{"formula": "WCo3Al2", "sg": "P4/mmm", "xc": "optPBE-vdW", "DOS within ~0.2 eV of EF [states/eV per atom]": 0.460}
{"formula": "TaSn2", "sg": "P6_422", "xc": "DFT-LDA", "DOS within ~0.2 eV of EF [states/eV per atom]": 0.505}
{"formula": "MgPtPdAl", "sg": "F-43m", "xc": "DFT (r2SCAN)", "DOS within ~0.2 eV of EF [states/eV per atom]": 0.358, "⟨vF⟩ [10⁵ m/s]": 9.196}
{"formula": "CoPdNi", "sg": "C2/m", "xc": "LDA+SOC", "DOS within ~0.2 eV of EF [states/eV per atom]": 1.041, "maximum local spin moment [μB]": 1.787, "largest orbital moment magnitude on any atom [μB]": 0.071}
{"formula": "MnRhCoZn", "sg": "F-43m", "case": "(110) slab, 4.1-Å-thick slab", "xc": "hybrid DFT (HSE06)", "DOS within ~0.2 eV of EF [states/eV per atom]": 0.322, "DOS spin polarization near EF [%]": -25.47, "maximum local spin moment [μB]": 4.263}
{"formula": "BaPtZnIn", "sg": "R3m", "case": "(11-20) surface, 4.5 Å film", "xc": "r²SCAN+SOC", "DOS within ~0.2 eV of EF [states/eV per atom]": 0.753}
{"formula": "HfWSi", "case": "slab cut parallel to the (100) plane, around 10 Å in thickness", "xc": "MGGAC", "DOS within ~0.2 eV of EF [states/eV per atom]": 0.544}
{"formula": "Mn2IrAl", "sg": "F-43m", "case": "(110) slab, 6.2-Å-thick slab", "xc": "DFT-LDA", "DOS within ~0.2 eV of EF [states/eV per atom]": 0.977, "DOS spin polarization near EF [%]": -20.44, "maximum local spin moment [μB]": 3.879}
{"formula": "CrPdAs", "sg": "Pnma", "case": "(010) slab, 3.8-Å-thick slab", "xc": "hybrid DFT (HSE06)", "DOS within ~0.2 eV of EF [states/eV per atom]": 0.243, "DOS spin polarization near EF [%]": -12.25, "maximum local spin moment [μB]": 3.851}
{"formula": "Sc4GaGeC2", "sg": "P-6m2", "xc": "r²SCAN+SOC", "DOS within ~0.2 eV of EF [states/eV per atom]": 0.316}
{"formula": "MoRh3Zn2", "sg": "P4/mmm", "case": "(101) surface, 10.9 Å film", "xc": "DFT (r2SCAN)", "DOS within ~0.2 eV of EF [states/eV per atom]": 0.661}
{"formula": "Ni6SnSe2", "sg": "I4mm", "case": "(100) slab, 7.3-Å-thick slab", "xc": "r²SCAN+rVV10", "DOS within ~0.2 eV of EF [states/eV per atom]": 0.765}